Calculated properties

DFT (r2SCAN) predicts that a Ga atom (bonded to 5 O; 2.31 Å from the defect) at interstitial H (charge +1; as a hydroxyl; nearest metals Ga at 2.3 Å, Ga at 2.6 Å, In at 2.6 Å, In at 3.0 Å and Ga at 3.0 Å) in amorphous indium gallium zinc oxide with an atomic ratio of In:Ga:Zn = 2:3:1 (remark: not checked against measurements; a learned potential made the glass; without the cell's charged background, about 0.2 eV higher per unit of positive charge; with the core hole its sign may differ) has an initial-state gallium 1s core-electron binding energy minus its mean value in the film without defects of 0.27 eV and a Ga 1s BE shift (initial state only, same atom, defective minus pristine) of 0.15 eV.
DFT (r2SCAN) predicts that a Ga atom (bonded to 4 O; 3.19 Å from the defect) at an O vacancy with one H 2.2 Å away (charge -1; as H on metal; the missing O was bonded to 3 Ga; the metals nearest to the vacant site are Ga at 1.5 Å, Ga at 1.6 Å, Ga at 2.2 Å, In at 3.2 Å and Ga at 3.4 Å) in amorphous In-Ga oxide (In:Ga = 1:5) (remark: not checked against measurements; a learned potential made the glass; metals trap two of the electrons, and in HSE06 such forms are almost never as stable as charge +1; without the cell's charged background, about 0.2 eV higher per unit of positive charge; with the core hole its sign may differ) has an initial-state gallium 1s core-electron binding energy minus its mean value in the film without defects of -0.21 eV and a Ga 1s BE shift (initial state only, same atom, defective minus pristine) of -0.11 eV.
DFT (r2SCAN) gives a Ga atom (bonded to 4 O; 3.37 Å from the defect) at an O vacancy (charge 0; the missing O was bonded to 3 Ga; nearest metals Ga at 1.5 Å, Ga at 1.7 Å, Ga at 2.4 Å, Ga at 3.1 Å and Ga at 3.4 Å) in amorphous Ga-Zn-O with Ga:Zn = 5:1 (remark: not checked against measurements; a learned potential made the glass; with the core hole its sign may differ) an initial-state gallium 1s core-electron binding energy minus its mean value in the film without defects of 0.48 eV and a Ga 1s BE shift (initial state only, same atom, defective minus pristine) of 0.22 eV.
DFT (r2SCAN) predicts that a Ga atom (bonded to 4 O; 2.44 Å from the defect) at interstitial H (charge -1; as a hydroxyl; nearest metals Zn at 2.2 Å, Zn at 2.3 Å, Ga at 2.4 Å, Ga at 2.5 Å and Zn at 2.6 Å) in amorphous Ga-Zn-O with Ga:Zn = 1:1 (remark: not checked against measurements; a learned potential made the glass; metals trap two of the electrons; includes a lasting rearrangement of the glass; without the cell's charged background, about 0.2 eV higher per unit of positive charge; with the core hole its sign may differ) has an initial-state gallium 1s core-electron binding energy minus its mean value in the film without defects of 0.56 eV and a Ga 1s BE shift (initial state only, same atom, defective minus pristine) of 0.64 eV.
DFT (r2SCAN) gives a Ga atom (with a share of the trapped electrons; neighbours O at 1.88, 1.89 and 1.93 Å; nearest metal Ga at 2.56 Å; 1.65 Å from the defect) at an O vacancy (charge 0; the missing O was bonded to 2 Ga and 1 Zn; nearest metals Ga at 1.4 Å, Ga at 1.6 Å, Zn at 2.4 Å, Ga at 3.1 Å and Ga at 3.3 Å) in amorphous Ga-Zn oxide (Ga:Zn = 2:1) (remark: not checked against measurements; a learned potential made the glass; with the core hole its sign may differ) an initial-state gallium 1s core-electron binding energy minus its mean value in the film without defects of 0.11 eV and a Ga 1s BE shift (initial state only, same atom, defective minus pristine) of -0.02 eV.
DFT (r2SCAN) predicts that a Ga atom (bonded to 4 O; 3.45 Å from the defect) at interstitial H (charge -1; as a hydroxyl; nearest metals Ga at 2.4 Å, Ga at 2.6 Å, In at 2.6 Å, Ga at 2.7 Å and In at 3.0 Å) in amorphous In-Ga oxide (In:Ga = 1:2) (remark: not checked against measurements; a learned potential made the glass; metals trap two of the electrons, and in HSE06 such forms are almost never as stable as charge +1; without the cell's charged background, about 0.2 eV higher per unit of positive charge; with the core hole its sign may differ) has an initial-state gallium 1s core-electron binding energy minus its mean value in the film without defects of 0.24 eV and a Ga 1s BE shift (initial state only, same atom, defective minus pristine) of 0.10 eV.
DFT (r2SCAN) predicts that a Ga atom (bonded to 5 O; 3.87 Å from the defect) at an O vacancy holding one H (charge -1; as H on metal; the missing O was bonded to 3 In; nearest metals In at 1.7 Å, In at 1.8 Å, In at 2.2 Å, Zn at 3.1 Å and In at 3.2 Å) in amorphous InGaZnO4 (remark: not checked against measurements; a learned potential made the glass; it may ionize in a larger cell; metals trap two of the electrons, and in HSE06 such forms are almost never as stable as charge +1; without the cell's charged background, about 0.2 eV higher per unit of positive charge; with the core hole its sign may differ) has an initial-state gallium 1s core-electron binding energy minus its mean value in the film without defects of 0.04 eV and a Ga 1s BE shift (initial state only, same atom, defective minus pristine) of 0.04 eV.
DFT (r2SCAN) predicts that a Ga atom (with a share of the trapped electrons; neighbours O at 1.92, 1.96 and 1.98 Å; nearest metal In at 2.78 Å; 1.61 Å from the defect) at an O vacancy (charge 0; the missing O was bonded to 3 In and 1 Ga; nearest metals Ga at 1.6 Å, In at 1.8 Å, In at 2.6 Å, In at 2.7 Å and Ga at 3.2 Å) in amorphous indium gallium zinc oxide with an atomic ratio of In:Ga:Zn = 1:4:1 (remark: not checked against measurements; a learned potential made the glass; with the core hole its sign may differ) has an initial-state gallium 1s core-electron binding energy minus its mean value in the film without defects of 0.50 eV and a Ga 1s BE shift (initial state only, same atom, defective minus pristine) of 0.19 eV.